1. La4Bi3Te (space group P2/c), +1% biaxial strain in the (100) plane: DFT-HSE06 density of states N(E) averaged over approximately EF ± 0.4 eV 0.278 states/eV per atom, ΔE vs. the undeformed cell 1.750 meV per atom, mean in-plane stress (negative in compression) 0.778 GPa